Calculated properties

With DFT (r2SCAN), we obtain for the (10-12) surface of Li2Ti4O9 (P-3c1) a surface energy σ of 1.2 J/m².

With DFT (r2SCAN), we obtain for a (101)-oriented surface of Mg3 Se1 Te2 (Cc, no. 9) a surface energy σ of 0.4 J/m².

Calculations on a (011)-oriented surface of Bi1 Se4 Te1 (P2/m, no. 10) with r2SCAN+rVV10 yield a surface energy σ of 0.3 J/m².

Calculations on a (10-14)-oriented surface of Ca1 O2 V1 (R-3m, no. 166) with r2SCAN+U yield a surface energy σ of 1.0 J/m².

Calculations on a (100)-oriented surface of Li5 S4 Y1 (P2/m, no. 10) with DFT (r2SCAN) yield a surface energy σ of 0.5 J/m².

Calculations on a (111)-oriented surface of Co1 Fe14 Ga1 (Cmmm, no. 65) with DFT (r2SCAN) yield a surface energy σ of 2.4 J/m².

With DFT (r2SCAN), we obtain for a (111)-oriented surface of Cu7 Ge1 (Fm-3m, no. 225) a surface energy σ of 1.3 J/m².

Calculations on the (001) surface of LaNi2Si2 (I4/mmm) (no spin) with DFT (r2SCAN) yield a surface energy σ of 1.5 J/m².

With DFT (r2SCAN), we obtain for a (013)-oriented surface of Co1 Si1 Ta1 (Pnma, no. 62) (non-spin-polarized) a surface energy σ of 2.9 J/m².

Calculations on the (312) surface of W4Mo (I4/m) with DFT (r2SCAN) yield a surface energy σ of 3.6 J/m².

Calculations on a (01-15)-oriented surface of Mn1 Ni4 Zn3 (R-3m, no. 166) with DFT (r2SCAN) yield a surface energy σ of 2.0 J/m².

With r2SCAN+rVV10, we obtain for a (210)-oriented surface of delta-hafnium nitride a surface energy σ of 2.7 J/m².